DFT results

Within LDA, neutral zirconium on the tungsten site (site 2 of 2) in Zr₃W₃N₄ (C2) (30-site supercell, all Δμ = 0 relative to the elemental phases) (remark: doubtful: it includes the strain energy of another functional's geometry) is found to have a defect formation energy of -3.0 eV. Ti₄MnCo₅ (P4/mmm) was studied in SevenNet-0 (machine-learned potential) (remark: without LO-TO splitting), where its top optical phonon equals 225 cm⁻¹. Within PBEsol, MgRuIrSn (F-43m) is found to have a volume of 15 Å³ per atom. Lead substituting for ruthenium (site 2 of 2) in nine-layer rhombohedral BaRuO₃ (on 1 of 6 sublattice sites) was studied in r2SCAN, where its substitution energy equals 2.0 eV. The (010) surface of LaY5Bi6 (C2/m) (13.4 Å film) was studied in HSE06 (remark: doubtful: it includes the strain energy of another functional's geometry), where its surface energy equals 1.0 J/m². Within PBEsol, InTeS₂ (R-3m) is found to have a lattice constant a of 3.770 Å, a lattice constant c of 24.28 Å, a density of 5.108 g/cm³, a mean distance to the nearest neighbour of 2.609 Å and a shortest distance between two atoms of 2.609 Å. SrCrMn₂F₈ (Cmmm) was studied in SevenNet-l3i5 (machine-learned potential) (remark: not the ground state), where its lowest optical phonon at the zone centre (negative if imaginary) equals 56.33 cm⁻¹. Within r2SCAN, a neutral Si-on-C antisite in GeSiC (P-3m1) (24-atom cell) is found to have a largest shift of a host atom of 0.286 Å.